Computed values

[r2SCAN] Nb2Co [I4/mcm, no. 140]: density = 8.80 g/cm^3, energy relative to competing phases = -9 meV atom⁻¹, E_coh = 5.96 eV atom⁻¹, Fermi-level density of states = 0.83 per eV per atom